According to PBE0-D3(BJ), the gas-phase reaction PH2(NCO) → PH2 + NCO has a P-N distance to the leaving ligand in the reactant of 1.703 Å, a total Wiberg-Mayer bond order to the leaving ligand of 0.87, a relaxed force constant of the bond that breaks of 343 N/m, a Bader charge on the leaving ligand in the reactant of -0.78 e and an electronic dissociation energy to unrelaxed fragments of 366 kJ/mol. According to PBE0-D3(BJ), the gas-phase reaction P(NEtMe)3 → P(NEtMe)2 + NEtMe has a P-N distance to the leaving ligand in the reactant of 1.736 Å, a total Wiberg-Mayer bond order to the leaving ligand of 0.83, a relaxed force constant of the bond that breaks of 332 N/m, a Bader charge on the leaving ligand in the reactant of -0.68 e and an electronic dissociation energy to unrelaxed fragments of 323 kJ/mol.